Computed values

nonpolar o-phase (Pbcn) ZrO2 (001) film with 2 layers of metal ions and vacuum on both sides, Miller indices referred to a 5.0 × 5.6 × 5.2 Å cell, clean surface by one-shot HSE06 on r2SCAN+rVV10 orbitals and geometries (remark: not checked against measurements; the Pbcn crystal isn't quite a minimum; the film left that phase as it relaxed, and what it became depends on the search; the k-mesh can miss a band edge) => ionization energy averaged over both surfaces 7.90 eV, electron affinity averaged over both surfaces 2.18 eV, computed VBM–CBM gap (counting any surface states) 5.72 eV
substrate-free ultrathin HfO2 film (polar orthorhombic Pmn21 parent phase, (101) orientation, 8 cation layers), bare slab, face polarity assigned from the unrelaxed cut, indices in the 3.4 × 5.1 × 3.8 Å basis by HSE06 on r2SCAN+rVV10 geometries (remark: not checked against measurements; the film left that phase as it relaxed, and what it became depends on the search; the k-mesh can miss a band edge) => ionization energy at the positive polar face 8.26 eV, ionisation energy at the polarisation's negative face 8.13 eV, electron affinity of the positive polar surface 2.93 eV, electron affinity χ of the negatively poled surface 2.80 eV, computed VBM–CBM gap (counting any surface states) 5.33 eV
unsupported 5-cation-layer (111) slab cleaved from ferroelectric o-Hf0.5Zr0.5O2 (Pca21), alternating hafnium and zirconium planes, polar along c, oxygen atoms added in peroxide form, 4 for every 45 Å² of each face by r2SCAN+rVV10 (remark: not checked against measurements; the k-mesh can miss a band edge) => ionization energy at the positive polar face 6.59 eV, ionisation energy at the polarisation's negative face 7.69 eV, electron affinity of the positive polar surface 4.18 eV, electron affinity χ of the negatively poled surface 5.28 eV, computed VBM–CBM gap (counting any surface states) 2.41 eV